Task: estimate the r2SCAN meta-GGA result for Li2Zr3N4 (lithium zirconium nitride) (P63/mmc).
Answer: shear modulus G 145 GPa and elastic modulus 345 GPa

Task: estimate the r2SCAN+rVV10 result for MgZnSb4 (magnesium zinc antimonide) (P21/c).
Answer: shear modulus G 16 GPa and elastic modulus 43 GPa

Task: estimate the r2SCAN meta-GGA result for Cu3Ta2O8 (copper tantalum oxide) (P-1).
Answer: shear modulus G 57 GPa and elastic modulus 149 GPa

Task: estimate the r2SCAN+rVV10 result for Ge5 N2 Sr6 (Pmmn).
Answer: shear modulus G 35 GPa and elastic modulus 85 GPa

Task: estimate the r2SCAN meta-GGA result for V3NiB5 (Cmcm).
Answer: shear modulus G 216 GPa and elastic modulus 517 GPa

Q: What does r2SCAN meta-GGA give for Ge3 O4 Se4 Si1 (P-4)?
A: The shear modulus G is 21 GPa and the elastic modulus is 54 GPa.

Q: What does r2SCAN+U give for B6 Fe4 O13 (Cc)?
A: The shear modulus G is 44 GPa and the elastic modulus is 113 GPa.

Task: estimate the r2SCAN+rVV10 result for B7 N3 O6 (Cm).
Answer: shear modulus G 65 GPa and elastic modulus 157 GPa

Task: estimate the r2SCAN+U result for Cr2 Nb1 O14 Sb1 Y4 (C2).
Answer: shear modulus G 105 GPa and elastic modulus 266 GPa

Task: estimate the r2SCAN meta-GGA result for Ge1 O4 Ru1 (Cmmm).
Answer: shear modulus G 132 GPa and elastic modulus 339 GPa

Q: What does DFT-LDA give for Ti3TlN (Pm-3m)?
A: The shear modulus G is 61 GPa and the elastic modulus is 165 GPa.

Q: What does r2SCAN+rVV10 give for orthorhombic SiS2 (Ibam)?
A: The shear modulus G is 8 GPa and the elastic modulus is 21 GPa.

Task: estimate the r2SCAN meta-GGA result for Mn2GaAlSi2 (manganese gallium aluminum silicide) (P4mm).
Answer: shear modulus G 147 GPa and elastic modulus 348 GPa

Task: estimate the r2SCAN meta-GGA result for Tb5Fe12As7 (P4/mmm).
Answer: shear modulus G 54 GPa and elastic modulus 136 GPa

Task: estimate the r2SCAN+rVV10 result for Sb1 Te1 Y1 (P4/nmm).
Answer: shear modulus G 33 GPa and elastic modulus 84 GPa

Q: What does DFT (PBEsol) give for La2ScO3 (lanthanum scandium oxide) (Immm)?
A: The shear modulus G is 70 GPa and the elastic modulus is 179 GPa.